Sn2ZnO3 (space group Pmn21, no. 31), two-dimensional crystal, 1-layer slab / r2SCAN+D3(BJ) / electron affinity: 3.0 eV
MgZn2Se2Te (space group Cm), (010) surface, 8.3 Å film / MS0 / electron affinity: 3.3 eV
CsRbBi2S4 (space group C2), (100) surface, 15.7 Å film / HSE06 hybrid DFT / electron affinity: 2.4 eV
Si7C(100) surface (space group I-42m, no. 121), film thickness 12.9 Å / TASK / electron affinity: 4.5 eV
Be2Zn3SSe4(010) surface (space group Cm, no. 8), film thickness 5.7 Å / WC / electron affinity: 3.6 eV
Mg2MnSe3 (space group Imm2), (100) surface, 4.2 Å film / DFT-LDA (remark: not the ground state) / electron affinity: 4.4 eV
BaCaZnBi2 (space group Cmc21), (100) surface, 9.5 Å film / DFT (PBEsol) / electron affinity: 3.2 eV
Cu2CdIn2Se5(010) surface (space group Cm, no. 8), film thickness 6.2 Å / HSE06 hybrid DFT / electron affinity: 4.6 eV